Calculated properties

ruthenia (RuO$_2$) in P4$_2$/mnm; MACE-MPA-0 (machine-learned potential); energy of formation: -1.17 eV/atom; vs measured: formation enthalpy -72.8 kcal/mol (298 K)
ScCu$_2$Al$_3$ in P6/mmm; r2SCAN-L; density of states within about 0.4 eV of the Fermi level: 0.298 states/eV per atom